[DFT (r2SCAN)] CsCl-type uranium antimonide, substitutional arsenic on the antimony site, site fraction 1/16: energy of substitution = -0.5 eV
[DFT (r2SCAN)] Pd3Se2 (R3): a = 6.462 Å, length of lattice vector c = 7.834 Å